Simulation summary

1. wurtzite AlN doped with 37.5% Sc on the cation sites, zero stress, single Al₃₀Sc₁₈N₄₈ SQS, monodomain state: r2SCAN+rVV10 piezoelectric constant d33 28.3 pm/V, piezoelectric constant d31 -10.2 pm/V, piezoelectric constant d15 -2.3 pm/V, piezoelectric constant d33,f of a clamped film (along c) 13.59 pm/V
2. wurtzite GaN with Sc on 50% of the cation sites, with the dopants filling adjacent basal planes in turn, stress-free, Ga24Sc24N48 cell, single domain: r2SCAN meta-GGA (remark: the same calculation in r2SCAN+rVV10 missed its lab check) piezoelectric constant d33 7.8 pm/V, piezoelectric constant d31 -3.3 pm/V, piezoelectric constant d15 -4.9 pm/V, piezoelectric constant d33,f of a clamped film (along c) 4.64 pm/V
3. wurtzite AlN alloyed with Mg and Si at 12.5% and 12.5% of the cation sites, respectively, zero stress, single Al₃₆Mg₆Si₆N₄₈ SQS, monodomain state: DFT-LDA (remark: the same calculation in r2SCAN+rVV10 missed its lab check) piezoelectric constant d33 6.5 pm/V, piezoelectric constant d31 -2.7 pm/V, piezoelectric constant d15 -3.4 pm/V, piezoelectric constant d33,f of a clamped film (along c) 4.77 pm/V
4. Cd-substituted polar orthorhombic Hf₀.₅Zr₀.₅O₂ with Cd on 9.38% of cation sites and 4.69% of the O sites vacant to compensate it, unstressed, one Zr₁₅Hf₁₄Cd₃O₆₁ special quasi-random structure, single-domain, long axis labelled 1, positive 3 along the polarization relative to the fluorite parent phase: r2SCAN+rVV10 (remark: not checked against measurements; the polar phase is strongly distorted; a more distorted form of the stress-free polar phase is lower; functionals disagree widely) piezoelectric constant d33 -1.4 pm/V, piezoelectric constant d33,f of a clamped film (along c) -1.52 pm/V
5. Pca21-phase Hf₀.₅Zr₀.₅O₂ doped with 6.25% Y and 6.25% Ga (cation-site basis) and containing 3.12% compensating O vacancies (O-site basis), unstressed, one Hf₁₄Zr₁₄Y₂Ga₂O₆₂ special quasi-random structure, single-domain, long axis labelled 1, positive 3 along the polarization relative to the fluorite parent phase: r2SCAN meta-GGA (remark: not checked against measurements) piezoelectric constant d33 -0.8 pm/V, piezoelectric constant d31 -1.0 pm/V, piezoelectric constant d32 -3.7 pm/V, piezoelectric constant d15 0.4 pm/V, piezoelectric constant d24 10.4 pm/V, piezoelectric constant d33,f of a clamped film (along c) -2.25 pm/V
6. wurtzite Al₀.₆₇Sc₀.₃₃N doped with 8.33% In on the cation sites, zero stress, single Al₂₈Sc₁₆In₄N₄₈ SQS, monodomain state: r2SCAN+rVV10 (remark: this method missed its lab check) piezoelectric constant d33 20.7 pm/V, piezoelectric constant d31 -7.7 pm/V, piezoelectric constant d15 -2.9 pm/V, piezoelectric constant d33,f of a clamped film (along c) 11.15 pm/V
7. wurtzite AlN doped with 12.5% Sc on the cation sites, zero stress, single Al₄₂Sc₆N₄₈ SQS, monodomain state: r2SCAN meta-GGA piezoelectric constant d33 8.2 pm/V, piezoelectric constant d31 -3.2 pm/V, piezoelectric constant d15 -2.5 pm/V, piezoelectric constant d33,f of a clamped film (along c) 5.75 pm/V
8. wurtzite ZnS doped with 16.7% Ca on the cation sites, zero stress, single Zn₄₀Ca₈S₄₈ SQS, monodomain state: HSE06 hybrid DFT (remark: not checked against measurements; uncertain, as one strain is very soft; functionals disagree widely) piezoelectric constant d33 11.5 pm/V
9. wurtzite GaN alloyed with Be and Sn at 8.33% and 8.33% of the cation sites, respectively, zero stress, single Ga₄₀Be₄Sn₄N₄₈ SQS, monodomain state: HSE06 hybrid DFT (remark: the same calculation in r2SCAN+rVV10 missed its lab check) piezoelectric constant d33 2.8 pm/V, piezoelectric constant d31 -1.4 pm/V, piezoelectric constant d15 -2.9 pm/V, piezoelectric constant d33,f of a clamped film (along c) 2.07 pm/V
10. wurtzite GaN alloyed with Ca and Sn at 8.33% and 8.33% of the cation sites, respectively, zero stress, single Ga₄₀Ca₄Sn₄N₄₈ SQS, monodomain state: HSE06 hybrid DFT (remark: the same calculation in r2SCAN+rVV10 missed its lab check) piezoelectric constant d33 4.5 pm/V, piezoelectric constant d31 -2.1 pm/V, piezoelectric constant d15 -3.9 pm/V, piezoelectric constant d33,f of a clamped film (along c) 3.20 pm/V
11. wurtzite GaN doped with 8.33% Sb on the cation sites, zero stress, single Ga₄₄Sb₄N₄₈ SQS, monodomain state: DFT (PBEsol) (remark: the same calculation in r2SCAN+rVV10 missed its lab check; the gap is narrow, which makes responses unsure) piezoelectric constant d33 0.0 pm/V, piezoelectric constant d31 0.1 pm/V, piezoelectric constant d15 -3.2 pm/V, piezoelectric constant d33,f of a clamped film (along c) 0.05 pm/V
12. wurtzite GaN alloyed with Zn and W at 6.25% and 2.08% of the cation sites, respectively, zero stress, single Ga₄₄Zn₃WN₄₈ SQS, monodomain state: r2SCAN meta-GGA (remark: the same calculation in r2SCAN+rVV10 missed its lab check) piezoelectric constant d33 2.6 pm/V, piezoelectric constant d31 -1.4 pm/V, piezoelectric constant d15 -2.8 pm/V, piezoelectric constant d33,f of a clamped film (along c) 1.88 pm/V